| Formula | Functional | Remark | Reaction threshold energy from thermochemistry at 0 K [eV] |
|---|---|---|---|
| the gas-phase dissociative ionization e⁻ + Ge(CH2tBu)Cl3 → Ge(CH2tBu)Cl2⁺ + Cl + 2 e⁻ | PBE0-D3(BJ)//ωB97X-D3(BJ) | not checked against measurements | 11.16 |